Simulation summary

* TiBeGe (P63/mmc): r2SCAN net spin moment 0.00 μB/atom